Calculated properties

* gaseous WO2S, name: dioxosulfidotungsten: binary-encounter-Bethe (BEB) theory on G0W0 levels//ωB97X-D3(BJ) (remark: not checked against measurements) σ_ion (total, electron impact, 10 eV) 0.0154 Å², σ_ion (total, electron impact, 12 eV) 0.554 Å², σ_ion (total, electron impact, 15 eV) 2.06 Å², σ_ion (total, electron impact, 20 eV) 4.77 Å², σ_ion (total, electron impact, 30 eV) 8.30 Å², σ_ion (total, electron impact, 50 eV) 11.1 Å²
* gaseous InCl2(AsH3), name: (arsine)dichloroindium: binary-encounter-Bethe (BEB) theory on G0W0 levels//ωB97X-D3(BJ) (remark: not checked against measurements) σ_ion (total, electron impact, 10 eV) 0.219 Å², σ_ion (total, electron impact, 12 eV) 1.05 Å², σ_ion (total, electron impact, 15 eV) 3.61 Å², σ_ion (total, electron impact, 20 eV) 7.77 Å², σ_ion (total, electron impact, 30 eV) 12.8 Å², σ_ion (total, electron impact, 50 eV) 16.5 Å²
* gaseous AlH(OSiH3), name: hydrido(siloxo)aluminium: binary-encounter-Bethe (BEB) theory on G0W0 levels//ωB97X-D3(BJ) (remark: not checked against measurements) σ_ion (total, electron impact, 10 eV) 0.286 Å², σ_ion (total, electron impact, 12 eV) 0.637 Å², σ_ion (total, electron impact, 15 eV) 1.91 Å², σ_ion (total, electron impact, 20 eV) 4.27 Å², σ_ion (total, electron impact, 30 eV) 7.26 Å², σ_ion (total, electron impact, 50 eV) 9.27 Å²
* gaseous MnEt(CO)4, name: tetracarbonyl(ethyl)manganese: binary-encounter-Bethe (BEB) theory on G0W0 levels//ωB97X-D3(BJ) (remark: not checked against measurements) σ_ion (total, electron impact, 10 eV) 0.509 Å², σ_ion (total, electron impact, 12 eV) 1.22 Å², σ_ion (total, electron impact, 15 eV) 2.45 Å², σ_ion (total, electron impact, 20 eV) 6.42 Å², σ_ion (total, electron impact, 30 eV) 13.3 Å², σ_ion (total, electron impact, 50 eV) 19.7 Å²
* gaseous SnH2(NMe2)2, name: bis(dimethylamido)dihydridotin: binary-encounter-Bethe (BEB) theory on G0W0 levels//ωB97X-D3(BJ) (remark: not checked against measurements) σ_ion (total, electron impact, 10 eV) 0.613 Å², σ_ion (total, electron impact, 12 eV) 1.44 Å², σ_ion (total, electron impact, 15 eV) 3.71 Å², σ_ion (total, electron impact, 20 eV) 8.81 Å², σ_ion (total, electron impact, 30 eV) 16.0 Å², σ_ion (total, electron impact, 50 eV) 21.5 Å²
* gaseous PtBr3, name: platinum tribromide: binary-encounter-Bethe (BEB) theory on Hartree-Fock orbitals with an ωB97M-V threshold (remark: not checked against measurements) σ_ion (total, electron impact, 10 eV) 0.0102 Å², σ_ion (total, electron impact, 12 eV) 0.434 Å²
* gaseous TiCl2(OtBu), name: (tert-butoxo)dichlorotitanium: binary-encounter-Bethe (BEB) theory on Hartree-Fock orbitals with an ωB97M-V threshold (remark: not checked against measurements) σ_ion (total, electron impact, 10 eV) 0.0951 Å², σ_ion (total, electron impact, 12 eV) 0.217 Å², σ_ion (total, electron impact, 15 eV) 1.85 Å², σ_ion (total, electron impact, 20 eV) 6.44 Å²
* gaseous tBuSH, name: tert-butanethiol: binary-encounter-Bethe (BEB) theory on G0W0 levels//ωB97X-D3(BJ) (remark: not checked against measurements) σ_ion (total, electron impact, 10 eV) 0.172 Å², σ_ion (total, electron impact, 12 eV) 0.668 Å², σ_ion (total, electron impact, 15 eV) 2.32 Å², σ_ion (total, electron impact, 20 eV) 6.04 Å², σ_ion (total, electron impact, 30 eV) 11.3 Å², σ_ion (total, electron impact, 50 eV) 15.4 Å²
* gaseous SePhCl, name: chloro(phenyl)selenium: binary-encounter-Bethe (BEB) theory on G0W0 levels//ωB97X-D3(BJ) (remark: not checked against measurements) σ_ion (total, electron impact, 10 eV) 0.377 Å², σ_ion (total, electron impact, 12 eV) 1.57 Å², σ_ion (total, electron impact, 15 eV) 4.27 Å², σ_ion (total, electron impact, 20 eV) 9.11 Å², σ_ion (total, electron impact, 30 eV) 15.8 Å², σ_ion (total, electron impact, 50 eV) 20.9 Å²
* gaseous Os(OH)2, name: dihydroxoosmium: binary-encounter-Bethe (BEB) theory on G0W0 levels//ωB97X-D3(BJ) (remark: not checked against measurements; a ground state's spin is unsure) σ_ion (total, electron impact, 10 eV) 0.423 Å², σ_ion (total, electron impact, 12 eV) 1.21 Å², σ_ion (total, electron impact, 15 eV) 2.60 Å², σ_ion (total, electron impact, 20 eV) 4.86 Å², σ_ion (total, electron impact, 30 eV) 7.83 Å², σ_ion (total, electron impact, 50 eV) 10.2 Å²
* gaseous SiF2(NHMe), name: difluoro(methylamido)silicon: binary-encounter-Bethe (BEB) theory on G0W0 levels//ωB97X-D3(BJ) (remark: not checked against measurements) σ_ion (total, electron impact, 10 eV) 0.0987 Å², σ_ion (total, electron impact, 12 eV) 0.405 Å², σ_ion (total, electron impact, 15 eV) 0.971 Å², σ_ion (total, electron impact, 20 eV) 2.76 Å², σ_ion (total, electron impact, 30 eV) 5.98 Å², σ_ion (total, electron impact, 50 eV) 9.03 Å²
* gaseous In(OiPr)3, name: triisopropoxoindium: binary-encounter-Bethe (BEB) theory on G0W0 levels//ωB97X-D3(BJ) (remark: not checked against measurements) σ_ion (total, electron impact, 10 eV) 0.0503 Å², σ_ion (total, electron impact, 12 eV) 1.06 Å², σ_ion (total, electron impact, 15 eV) 4.18 Å², σ_ion (total, electron impact, 20 eV) 11.9 Å², σ_ion (total, electron impact, 30 eV) 23.4 Å², σ_ion (total, electron impact, 50 eV) 33.4 Å²
* gaseous NiH(dmamp), name: (1-dimethylamino-2-methyl-2-propoxo)hydridonickel: binary-encounter-Bethe (BEB) theory on G0W0 levels//ωB97X-D3(BJ) (remark: not checked against measurements) σ_ion (total, electron impact, 10 eV) 0.227 Å², σ_ion (total, electron impact, 12 eV) 0.981 Å², σ_ion (total, electron impact, 15 eV) 2.94 Å², σ_ion (total, electron impact, 20 eV) 7.65 Å², σ_ion (total, electron impact, 30 eV) 15.0 Å², σ_ion (total, electron impact, 50 eV) 21.9 Å²
* gaseous In(allyl)Me2, name: (allyl)dimethylindium: binary-encounter-Bethe (BEB) theory on G0W0 levels//ωB97X-D3(BJ) (remark: not checked against measurements) σ_ion (total, electron impact, 10 eV) 0.498 Å², σ_ion (total, electron impact, 12 eV) 1.40 Å², σ_ion (total, electron impact, 15 eV) 3.53 Å², σ_ion (total, electron impact, 20 eV) 7.87 Å², σ_ion (total, electron impact, 30 eV) 14.0 Å², σ_ion (total, electron impact, 50 eV) 18.8 Å²
* gaseous pyridazine: binary-encounter-Bethe (BEB) theory on Hartree-Fock orbitals with an ωB97M-V threshold (remark: not checked against measurements) σ_ion (total, electron impact, 10 eV) 0.0852 Å²